First-principles data

Crystal	System	Functional	Result
gaseous SiEt(NMe2)2⁻	singlet, anion of: bis(dimethylamido)(ethyl)silicon	ωB97X-D3(BJ)	centre-to-ligand Si–C distance 1.956 Å; min. Si-N distance (centre to ligand) 1.803 Å; longest Si–N distance from the central atom to a ligand 1.857 Å; smallest C–Si–N bond angle 97 °; largest angle subtended at Si by C and N 100 °; N–Si–N angle 98 °
gaseous Si(tBu)F2⁻	singlet, anion of: (tert-butyl)difluorosilicon	ωB97X-D3(BJ)	centre-to-ligand Si–C distance 1.972 Å; centre-to-ligand Si–F distance 1.689 Å; C–Si–F angle 97 °; F–Si–F angle 98 °
gas-phase ligand exchange Si(CH3)3(N(CH3)2) + Al(CH3)3 → Si(CH3)4 + Al(N(CH3)2)(CH3)2	-	ωB97X-D3(BJ)	new Si–C bond length in the first product 1.88 Å; Mayer bond order between the newly bonded Si and C atoms in the first product 1.12; Hirshfeld charge of Si in the first product 0.39 e; r(Al–N) for the bond formed in the second product 1.78 Å; Mayer bond order between the newly bonded Al and N atoms in the second product 1.14; q$_{Hirshfeld}$(Al) in product 2 0.57 e
the second transition state in the aqueous cleavage of the Si-C bond of Si(OH)3-CH2SiH3 (a cluster model of SiC or SiCO) by acid hydrolysis with H3O⁺	4 further explicit waters, etchant at 1 mol/L, direct path with no adduct; at this point: Si-O forms, Si-C breaks and H transfer	B3LYP-D4/C-PCM	d(Si–C) for the bond to the leaving group 2.272 Å; magnitude of the imaginary vibrational frequency 115 cm^-1; incipient Si–O bond length 3.040 Å; angle θ between the incipient bond and the bond to the leaving group (LG) 177 °
gaseous SiMe3(OPh)	-	PBE0-D3(BJ)	Si-C bond length (central atom to ligand) 1.865 Å; Si-O bond length (central atom to ligand) 1.671 Å; intrinsic atomic orbital charge on the central Si 1.39 e; q(Si) of the central atom from Bader analysis 2.96 e
gaseous Si(nPr)F2⁺	singlet, cation of: difluoro(propyl)silicon	ωB97X-D3(BJ)	centre-to-ligand Si–C distance 1.813 Å; centre-to-ligand Si–F distance 1.552 Å; smallest C–Si–F bond angle 122 °; largest angle subtended at Si by C and F 124 °; F–Si–F angle 113 °
the transition state of the gas-phase reaction MoOF4 + Si(CH3)(OSiH3)3 → Mo(OSi(OSiH3)3)(CH3)F4	singlet path; second reactant: a molecular model of a methyl; surface modeled: a low-k organosilicate	ωB97X-D3(BJ)	bond-breaking Si···C distance 2.20 Å; bond order (Mayer) of the Si–C bond undergoing cleavage 0.41; d(Mo–C) of the forming bond 2.28 Å; Mo–C Mayer bond order (forming bond) 0.79; d(Si–O) of the forming bond 1.98 Å; Si–O Mayer bond order (forming bond) 0.46
transition state of the gas-phase ligand exchange Ru(C2H5)Cp(CO)2 + Si2H6 → RuHCp(CO)2 + CH3CH2SiH2SiH3	singlet path	ωB97X-D3(BJ)	d(Si–C) of the forming bond 2.18 Å; Si–C Mayer bond order (forming bond) 0.57
gaseous SiEt3	-	PBE0-D3(BJ)	Si-C bond length (central atom to ligand) 1.889 Å; intrinsic atomic orbital charge on the central Si 0.80 e; q(Si) of the central atom from Bader analysis 2.06 e
transition state of the gas-phase ligand exchange Co(CH2CHCH2)(CO)3 + SiH3N(CH3)2 → Co(N(CH3)2)(CO)3 + SiH3CH2CHCH2	triplet path	ωB97X-D3(BJ)	d(Si–C) of the forming bond 2.12 Å; Si–C Mayer bond order (forming bond) 0.69
second transition state in the aqueous cleavage of the Si-C bond of Si(OH)F2-CH3 (a cluster model of a low-k organosilicate) by HF2⁻	3 further explicit waters, etchant at 1 mol/L, associative path; at this point: Si-F forms and H transfer	B3LYP-D4/C-PCM	d(Si–C) for the bond to the leaving group 1.904 Å; magnitude of the imaginary vibrational frequency 209 cm^-1; incipient Si–F bond length 2.242 Å; angle θ between the incipient bond and the bond to the leaving group (LG) 87 °
first transition state in the aqueous cleavage of the Si-C bond of Si(OH)F2-CH3 (a cluster model of a low-k organosilicate) by HF	3 further explicit waters, etchant at 1 mol/L, associative path; at this point: Si-F forms and 2 H transfers	B3LYP-D4/C-PCM	d(Si–C) for the bond to the leaving group 1.849 Å; magnitude of the imaginary vibrational frequency 232 cm^-1; incipient Si–F bond length 2.165 Å; angle θ between the incipient bond and the bond to the leaving group (LG) 83 °
gaseous SiEtF3⁺	doublet, cation of: ethyltrifluorosilane	ωB97X-D3(BJ)	centre-to-ligand Si–C distance 2.079 Å; centre-to-ligand Si–F distance 1.549 Å; smallest C–Si–F bond angle 102 °; largest angle subtended at Si by C and F 104 °; F–Si–F angle 115 °
first transition state in the aqueous cleavage of the Si-C bond of Si(OH)3-C2H5 (a cluster model of a low-k film, as made or after a plasma) by water	3 further explicit waters, in pure water, dissociative path; at this point: Si-C breaks and 3 H transfers	B3LYP-D4/C-PCM	d(Si–C) for the bond to the leaving group 2.045 Å; magnitude of the imaginary vibrational frequency 1056 cm^-1
intermediate in the aqueous cleavage of the Si-C bond of Si(OH)2F-CH3 (a cluster model of a low-k organosilicate) by acid hydrolysis with H3O⁺	3 further explicit waters, etchant at 1 mol/L, associative path; at this point: adduct	B3LYP-D4/C-PCM	d(Si–C) for the bond to the leaving group 1.855 Å
the intermediate in the aqueous cleavage of the Si-C bond of Si(OH)F2-CH3 (a cluster model of a low-k organosilicate) by acid hydrolysis with H3O⁺	3 further explicit waters, etchant at 1 mol/L, associative path; at this point: adduct	B3LYP-D4/C-PCM	d(Si–C) for the bond to the leaving group 1.846 Å